Calculated properties

Compound & Method & Remark & Schottky barrier to the conduction band [eV] & Schottky barrier to the valence band [eV] \\
\hline
ScNi$_2$(111) (Fd-3m)/SeO$_2$(100) (P4$_2$/mbc) interface & r2SCAN+rVV10 with HSE06 band edges & this method failed a lab check: a barrier's change between two metals on one substrate & 2.75 & 2.27 \\
Pb on AlP(001) & r2SCAN with HSE06 band edges & this method failed a lab check: a barrier's change between two contacts on one III–V crystal; this method failed a lab check: a barrier's change between two nitrides or other such compounds on Si or Ge & 1.01 & 1.25 \\
Fm-3m Al(110) on Fm-3m Li3Sb(110) & r2SCAN+rVV10 with HSE06 band edges & this method failed a lab check: a barrier's change between two metals on one substrate & 0.334 & 0.695 \\
Ag(100) (Fm-3m)/SnO(001) (P4/nmm) interface & r2SCAN+rVV10 with HSE06 band edges & this method failed a lab check: a barrier's change between two metals on one substrate & -0.235 & 0.478 \\